{"compound": "Ag2AlAsS4", "space_group": "P1", "system": "+2.4% biaxial strain in the (001) plane, other dimensions held", "method": "HISS", "remark": "doubtful: the cells may differ in a second way, such as a distortion that only some of them made, so their differences needn't come from the stated change", "computed smallest direct gap [eV]": 3.289, "energy relative to the unstrained cell [meV/atom]": 0.649, "mean in-plane stress, positive in tension [GPa]": 0.479}